Computed values

r²SCAN shifted to the HSE06 gap gives Na3Ce2NpS6 in C2/m an index of refraction at 589 nm for light polarized perpendicular to the ab-plane of 2.16, a nb(589 nm) of 2.52 and an index of refraction along a at a wavelength of 589 nm of 2.52.

r2SCAN meta-GGA predicts that rhombohedral TaZr₃Hf₃N₈ in R3̄m, No. 166 has a real part of the dielectric constant at a wavelength of 633 nm of -7.3 and an imaginary part of the dielectric function at 633 nm of 2.6.

r²SCAN+rVV10 predicts that monoclinic BiCsN in C2/m, No. 12 has a ρλ product along the least favorable axis of 145 ×10⁻¹⁶ Ω m².

HSE06 hybrid DFT predicts that monoclinic CsV₃[BP₂O₈(OH)₂]₂·2H₂O in C2/m, No. 12 has a calculated minimum vertical gap between the valence and conduction bands of 2.97 eV.

r2SCAN meta-GGA gives tetragonal RhCo₄ in I4/m, No. 87 a volume dependence of the magnetic moment, ∂ln m/∂ln V of 0.41 and a bulk modulus −V(∂P/∂V) of 210 GPa.

r²SCAN+U+rVV10 gives monoclinic MnCdKCl₆ in C2/c, No. 15 a net magnetization of 0.44 μB/atom.

r²SCAN+U+rVV10 predicts that triclinic C₅H₁₂MnN₂O₉ in P1̄, No. 2 has a per-atom electron population of the occupied N(2p) states of 3.2, a nitrogen 2p band centre (filled states only, valence band top at zero) of -5.90 eV, a per-atom electron population of the occupied H(1s) states of 0.4, a hydrogen 1s band centre (filled states only, valence band top at zero) of -7.92 eV, a per-atom electron population of the occupied Mn(3d) states of 5.2 and a manganese 3d band centre (filled states only, valence band top at zero) of -1.96 eV.

r2SCAN meta-GGA predicts that orthorhombic RhCeGe in Pnma, No. 62 has a reflectivity for light of wavelength 450 nm of 47 %, a reflectivity for light of wavelength 550 nm of 49 %, a reflectivity for light of wavelength 633 nm of 49 % and a reflectivity for light of wavelength 650 nm of 49 %.

HSE06 hybrid DFT gives monoclinic VNp₂Li₂S₆ in C2/m, No. 12 a calculated minimum vertical gap between the valence and conduction bands of 1.39 eV.

r2SCAN meta-GGA predicts that trigonal Mo₃Nb₄Ti₂ in P3̄m1, No. 164 has a reflectivity for light of wavelength 450 nm of 58 %, a reflectivity for light of wavelength 550 nm of 59 %, a reflectivity for light of wavelength 633 nm of 59 % and a reflectivity for light of wavelength 650 nm of 59 %.

r2SCAN meta-GGA gives tetragonal PaCe₄O₁₀ in I4/m, No. 87 a dNN(Pa–O) of 2.30 Å and a dNN(Ce–O) of 2.35 Å.

r²SCAN+rVV10 predicts that triclinic C₁₈H₂₀CuN₆O₁₀ in P1̄, No. 2 has a 300 K effective density of valence-band states NV of 3.9e+20 cm^-3, an energy offset ΔE to the next same-spin valence band of 0.68 eV and an energy separation between the spin-up and spin-down valence-band maxima of 0.39 eV.

r2SCAN meta-GGA predicts that tetragonal ZrSrO₂S in P4mm, No. 99 has a mh (∥ ab) of 0.99 m_0 and a c-axis hole mass mh,c of 3.4 m_0.

r2SCAN meta-GGA predicts that tetragonal Sn₂Pd₂Eu in P4/nmm, No. 129 has a ΔHf of -0.76 eV atom⁻¹.

r²SCAN+U predicts that SrCrO3 in P21/m has a band gap pressure coefficient of 2.5 meV/GPa, a calculated ∂Eg/∂(ln V) of -0.40 eV, a calculated hydrostatic deformation potential of the lowest direct gap (dE/d ln V) of -0.40 eV, a volume dependence of the magnetic moment, ∂ln m/∂ln V of 0.50 and a bulk modulus −V(∂P/∂V) of 159 GPa. When SrCrO3 (perovskite, Pm-3m) is measured, the bulk modulus is 178 GPa (298 K, high-pressure x-ray diffraction).

r2SCAN meta-GGA predicts that orthorhombic GaPd₆Fe₂ in Fmmm, No. 69 has an EFG tensor eigenvalue Vzz for Fe of 2.22 ×10²¹ V/m², a ηQ(Fe) of 0.25, an EFG tensor eigenvalue Vzz for Ga of -0.10 ×10²¹ V/m², a ηQ(Ga) of 0.87, an absolute value of the nuclear quadrupole coupling constant of gallium of 0.410 MHz and a max. NQR freq. (Ga) of 0.229 MHz.